Calculated properties

With RPBE, we obtain for H diffusion along the (101̄1)[12̄10] symmetric tilt grain boundary in hcp Ru (remark: the same calculation in r2SCAN missed its lab check) an energy of the substitutional H above the most stable state of H there of 1.49 eV and an energy of the interstitial H above the most stable state of H there of 0.00 eV.

With RPBE, we obtain for diffusion of H in bulk bcc Mo (remark: the same calculation in r2SCAN missed its lab check) an energy of the substitutional H above the most stable state of H there of 1.80 eV and an energy of the interstitial H above the most stable state of H there of 0.00 eV.

Calculations on volume diffusion of H in fcc Rh with PBEsol (remark: the same calculation in r2SCAN missed its lab check) yield an energy of the substitutional H above the most stable state of H there of 1.60 eV and an energy of the interstitial H above the most stable state of H there of 0.00 eV.

Calculations on H diffusion along the coincidence interface of Ru(0001) with Ti-terminated TiN(111) (16:13 coincidence cell, rotation angle 13.9°, TiN strained by 0.3% and 0.3%) with RPBE (remark: the same calculation in r2SCAN missed its lab check; an idealized interface) yield an energy of the substitutional H above the most stable state of H there of 1.49 eV and an energy of the interstitial H above the most stable state of H there of 0.00 eV.